Calculated properties

[DFT (r2SCAN)] LuCo2Ge2 [I4/mmm, No. 139], uniaxial [001] strain of -3% (remark: without LO-TO splitting): maximum zone-center phonon frequency (no LO-TO splitting) = 317 cm^-1
[DFT (PBEsol)] AlB2-type NbB2 [P6/mmm, No. 191], +0.8% isotropic strain within the (10-10) plane (remark: without LO-TO splitting): maximum zone-center phonon frequency (no LO-TO splitting) = 819 cm^-1
[hybrid DFT (HSE06)] Fr2CuCl5 [P4/mmm, No. 123] (remark: without LO-TO splitting): maximum zone-center phonon frequency (no LO-TO splitting) = 305 cm^-1
[DFT (PBEsol)] AgCuAsO4 [I-4, No. 82] (remark: without LO-TO splitting): maximum zone-center phonon frequency (no LO-TO splitting) = 738 cm^-1
[hybrid DFT (HSE06)] hcp Ru [P63/mmc, No. 194] (remark: without LO-TO splitting): maximum zone-center phonon frequency (no LO-TO splitting) = 261 cm^-1
[hybrid DFT (HSE06)] FrCs4HBr4 [I4/m, No. 87], +3% strain along the [100] axis, no transverse cell relaxation (remark: without LO-TO splitting): maximum zone-center phonon frequency (no LO-TO splitting) = 364 cm^-1
[rVV10] Sn2TiS2Se4 [P3m1] (remark: without LO-TO splitting): maximum zone-center phonon frequency (no LO-TO splitting) = 305 cm^-1
[DFT (r2SCAN)] CuBiZrS4 [Imma, No. 74], 2 GPa (remark: without LO-TO splitting): maximum zone-center phonon frequency (no LO-TO splitting) = 350 cm^-1
[rev-vdW-DF2] 1T-HfSe2, 3 GPa (remark: without LO-TO splitting): maximum zone-center phonon frequency (no LO-TO splitting) = 225 cm^-1
[DFT (PBEsol)] GaAlAsSb [Pmm2], -0.5% biaxial strain in the (001) plane (remark: without LO-TO splitting): maximum zone-center phonon frequency (no LO-TO splitting) = 346 cm^-1
[Stillinger-Weber (force field)] HgZn3S3Te [P3m1, No. 156] (remark: without LO-TO splitting): maximum zone-center phonon frequency (no LO-TO splitting) = 443 cm^-1
[SevenNet-l3i5 (machine-learned potential)] W2IrNi [Pmm2, No. 25] (remark: without LO-TO splitting): maximum zone-center phonon frequency (no LO-TO splitting) = 222 cm^-1